We ran PBE0-D3(BJ)//ωB97X-D3(BJ) on SiHClBr⁻ formation by electron attachment to gas-phase SiHCl2Br with loss of a neutral chlorine atom (remark: not checked against measurements) and found that its thermochemical threshold energy at 0 K is 2.22 eV.
When the reaction [CH3O]* + Hf(NMe2)4 → NMe2* + [CH3O]Hf(NMe2)3 (Hf(NMe2)4 = tetrakis(dimethylamido)hafnium) at a full inhibitor layer of trimethoxy(propyl)silane (bound by Si(nPr)(OMe)3 → SiC5H13O2* + CH3O*; 1.3 per nm²) on clean C54-TiSi2(001) (cell footprint 1.57 nm²) is calculated with r²SCAN+rVV10 (remark: not checked against measurements; a higher saddle may lie on the way; an unconfirmed saddle; the slab has a lower form), the transition-state energy (relative to the separated reactants) is 0.32 eV and the activation barrier (from the adsorbed state) is 1.11 eV.